tetragonal Ce1 I1 N1 [P4/nmm, No. 129] by r2SCAN+rVV10 -> crystal density 6.36 g/cm3, ΔE vs. competing phases -144 meV atom⁻¹, cohesive energy of the solid 5.33 eV per atom
cubic Co3 Ge1 [Pm-3m, No. 221] by r²SCAN -> maximum magnetic moment on an individual atom 1.68 μB, abs(P(E_F)) 48 %, E(lowest non-FM order) − E(FM) 11 meV per magnetic atom
(10-10)-oriented trigonal Po1 Te1 surface [P3221, No. 154] by r2SCAN+rVV10 -> surface formation energy 0.3 J m⁻²
rhombohedral Mg1 O12 Sc6 Si1 [R-3, No. 148] by r²SCAN -> rigidity modulus 89 GPa, Young's modulus of elasticity 229 GPa
trigonal ordered Sc0.5Al9.5N9 [P3m1, No. 156] by r²SCAN -> ΔE_f -1.5 eV per atom
α-cristobalite silica [P41212, No. 92] by r²SCAN -> minimum optical vibrational frequency 48 cm⁻¹, width of the range with a negative dielectric constant within the 770–1250 cm⁻¹ window 139 cm⁻¹
tetragonal ruthenium tetraphosphide [P41212, No. 92], temperature: 300 by Boltzmann equation in PET-MAD, on a structure that the potential relaxed and DFT didn't -> directionally averaged lattice contribution to the thermal conductivity at 300 K (MLFF + BTE) 16.49 W/(m·K), phonon thermal conductivity in the direction of highest conductivity at 300 K from Boltzmann transport calculations with an ML potential 16.63 W/(m·K), Boltzmann-transport lattice thermal conductivity κ_l along the poorest-conducting direction at 300 K from a machine-learned force field 16.41 W/(m·K), ratio of κ_L along the most conductive direction to that along the least conductive at 300 K (Boltzmann transport, ML interatomic potential) 1.01, directionally averaged lattice thermal conductivity κ_L of the isotopically pure crystal at 300 K from the phonon BTE with an ML potential 17.01 W/(m·K), mean relative phonon linewidth at 300 K (BTE, machine-learning potential) 0.53 %
hexagonal O6 Sc1 Ta3 [P63/mcm, No. 193] by r²SCAN -> net magnetization 0.0 Bohr magnetons per atom
La2CuSiSe [P63/mmc], spin-orbit: if heavy by phonons alone in r2SCAN, at 300 K -> phonon-limited electrical resistivity at 300 K (r2SCAN, including any spin-orbit correction) 55.04 μΩ cm, electron MFP at 300 K (r²SCAN, incl. SOC correction if any) 5.1 nm
tetragonal Ag1 Hg2 Pd5 [P4/mmm, No. 123] by r²SCAN -> cell volume per atom 16 Å³/atom
BaSrZnMoO6 [F-43m] by GGA-PBEsol -> crystal density 6.30 g/cm3, ΔE vs. competing phases 13 meV atom⁻¹
orthorhombic Ir2 Sb4 Sn1 Te1 [Pnnm, No. 58], temperature: 900 by scattering in proportion to the density of states in r2SCAN with spin-orbit coupling -> undoped Seebeck coefficient at 900 K (scattering rate proportional to the DOS) 248 uV/K
Sr2LaCu3O6 [Cmcm] by r²SCAN -> ΔE_f -2.0 eV per atom
CuPdBrCl3 [Pbam] by r2SCAN+rVV10 -> net magnetization 0.0 Bohr magnetons per atom
tetragonal ordered Ge0.75Si0.25O2 [P-421m, No. 113] by r²SCAN -> crystal density 5.78 g/cm3, ΔE vs. competing phases 52 meV atom⁻¹, cohesive energy of the solid 5.28 eV per atom
NiO(OH) [Cm] by r2SCAN+U -> cell volume per atom 8 Å³/atom
BiAl4Sn3P4S20Br [P1] by r2SCAN+rVV10 -> crystal density 2.95 g/cm3, ΔE vs. competing phases 62 meV atom⁻¹, cohesive energy of the solid 3.79 eV per atom
tetragonal germanium disulfide [P42/nmc, No. 137] by r²SCAN -> high-frequency dielectric constant 5.63
BiIrTe6 [R-3], (10-10) surface by r²SCAN -> workfunction 5.0 eV
SrRu2O6 [P-31m] by HSE06, on the structure from r2SCAN, of the electrons alone, at long wavelengths -> birefringence 0.974, RI 2.522
hexagonal delafossite copper scandium oxide, element: Cu by r2SCAN+U -> main component V_zz of the copper EFG tensor -10.73 10²¹ V/m², Cu quadrupolar asymmetry parameter η_Q 0.00, C_Q(⁶³Cu) 57.07 MHz, ⁶³Cu NQR frequency 28.54 MHz
rhombohedral C1 Sc2 Se1 [R-3m, No. 166] by r²SCAN -> rigidity modulus 87 GPa, Young's modulus of elasticity 211 GPa
GeAsH [P3m1] by r2SCAN+rVV10 -> ΔE_f 0.1 eV per atom
(001)-oriented monoclinic Ag1 La1 O6 Te1 Zn1 surface [P21, No. 4] by r²SCAN -> surface formation energy 0.9 J m⁻²